Formula & System & Functional & Remark & σ_ion (total, electron impact, 10 eV) [Å²] & σ_ion (total, electron impact, 12 eV) [Å²] & σ_ion (total, electron impact, 15 eV) [Å²] & σ_ion (total, electron impact, 20 eV) [Å²] & σ_ion (total, electron impact, 30 eV) [Å²] & σ_ion (total, electron impact, 50 eV) [Å²] \\
\hline
gaseous SiH2I & name: iodosilyl radical & binary-encounter-Bethe (BEB) theory on G0W0 levels//ωB97X-D3(BJ) & not checked against measurements & 0.198 & 1.12 & 3.01 & 5.63 & 8.65 & 10.1 \\
gaseous InMe2(NHMe) & name: dimethyl(methylamido)indium & binary-encounter-Bethe (BEB) theory on G0W0 levels//ωB97X-D3(BJ) & not checked against measurements & 0.391 & 1.23 & 2.99 & 6.79 & 12.1 & 16.4 \\
gaseous IrF & name: iridium monofluoride & binary-encounter-Bethe (BEB) theory on G0W0 levels//ωB97X-D3(BJ) & not checked against measurements & 0.168 & 0.856 & 1.99 & 3.83 & 6.09 & 7.85 \\
gaseous RuCl2Br2 & name: dibromodichlororuthenium & binary-encounter-Bethe (BEB) theory on G0W0 levels//ωB97X-D3(BJ) & not checked against measurements & 0.0959 & 0.851 & 3.79 & 8.96 & 15.3 & 19.9 \\
gaseous Te(iPr)F & name: fluoro(isopropyl)tellurium & binary-encounter-Bethe (BEB) theory on G0W0 levels//ωB97X-D3(BJ) & not checked against measurements & 0.526 & 1.26 & 2.67 & 5.86 & 10.5 & 14.1 \\
gaseous Si(SH)3 & name: tris(sulfanyl)silicon & binary-encounter-Bethe (BEB) theory on G0W0 levels//ωB97X-D3(BJ) & not checked against measurements & 0.308 & 1.43 & 3.97 & 8.12 & 13.2 & 16.3 \\
gaseous PH2(NHMe) & name: (methylamino)phosphine & binary-encounter-Bethe (BEB) theory on G0W0 levels//ωB97X-D3(BJ) & not checked against measurements & 0.0871 & 0.711 & 1.78 & 4.06 & 7.31 & 9.76 \\
gaseous InCl(NMe2) & name: chloro(dimethylamido)indium & binary-encounter-Bethe (BEB) theory on G0W0 levels//ωB97X-D3(BJ) & not checked against measurements & 0.363 & 1.55 & 3.67 & 7.25 & 12.2 & 16.2 \\
gaseous FeCpH & name: (cyclopentadienyl)hydridoiron & binary-encounter-Bethe (BEB) theory on G0W0 levels//ωB97X-D3(BJ) & not checked against measurements & 0.329 & 1.20 & 2.86 & 6.03 & 10.7 & 14.6 \\
gaseous SiH3(dmp) & name: (3-dimethylaminopropyl)silane & binary-encounter-Bethe (BEB) theory on G0W0 levels//ωB97X-D3(BJ) & not checked against measurements & 0.193 & 0.764 & 3.09 & 8.11 & 15.3 & 20.9 \\
gaseous Ni(CO)4 & name: tetracarbonylnickel & binary-encounter-Bethe (BEB) theory on G0W0 levels//ωB97X-D3(BJ) & not checked against measurements & 0.261 & 0.736 & 1.38 & 3.68 & 8.32 & 13.0 \\
gaseous Hf(GeH3)Cl3 & name: trichloro(germyl)hafnium & binary-encounter-Bethe (BEB) theory on G0W0 levels//ωB97X-D3(BJ) & not checked against measurements & 0.0445 & 0.433 & 3.12 & 8.14 & 14.3 & 18.5 \\